Task: estimate the PBEsol result for LiCu2BiS4 (I-42m).
Answer: enthalpy of formation -0.4 eV atom⁻¹

Task: estimate the r2SCAN result for Sn2GePb5 (R3m) (remark: without LO-TO splitting).
Answer: ω_max(Γ) 179 cm⁻¹

Task: estimate the PBEsol result for ordered Cd0.4Hg0.6S (R3m).
Answer: cell volume per atom 25 Å³ per atom

Q: What does r2SCAN give for SrAuCuSi2 (I-4m2) (ε = +1.6% along [001], all other strain components zero) (remark: without LO-TO splitting)?
A: The ω_max(Γ) is 337 cm⁻¹.

Q: What does PET-OMat-S (machine-learned potential) give for ordered Sn0.4Ge0.6S0.4Se0.6 (R3m) (under 0.5 GPa)?
A: The cell volume per atom is 24 Å³ per atom.

Q: What does PET-OMAD-S (machine-learned potential) give for La3AlO (Pm-3m)?
A: The Hill-averaged Poisson ratio is 0.330, the polycrystalline longitudinal sound velocity is 3.947 km s⁻¹, the polycrystalline shear wave velocity is 1.991 km s⁻¹ and the elastic Debye temperature θ_D is 227.0 K.

Task: estimate the AM05 result for ordered Mg0.5Cd0.25Zn0.25Se0.5S0.5 (Amm2).
Answer: cell volume per atom 24 Å³ per atom

Task: estimate the PBEsol result for Rb2NaTiOF5 (I4mm).
Answer: bulk modulus K 43 GPa